crystal & system & theory & remark & smallest separation between an Mo atom of the molecule and an N atom of an inhibitor [Å] & height of the precursor's Mo relative to the undisturbed layer's topmost non-H atom [Å] & adsorbate net charge from Bader analysis [e] \\
\hline
amorphous MoO3 with 4.1 OH per nm² (a model of molybdenum's native oxide) & MoCl5 adsorbed on a full inhibitor layer of bis(dimethylamino)dimethylsilane (bound by SiMe2(NMe2)2 + H* → SiC4H12N* + C2H7N; 2.0 per nm²), 1.46 nm² cell & r2SCAN+rVV10 & a structure isn't fully relaxed; one patch of a glass that a learned potential made & 2.44 & 1.2 & -0.21 \\